Formula & Symmetry & Case & Functional & Remark & Substitution energy [eV] \\
\hline
ZrHfO$_4$ & P2$_1$, monoclinic & copper substituting for zirconium (Cu$_{Zr}$), site fraction 1/4 & PBEsol & doubtful: it includes the strain energy of another functional's geometry & 11.65 \\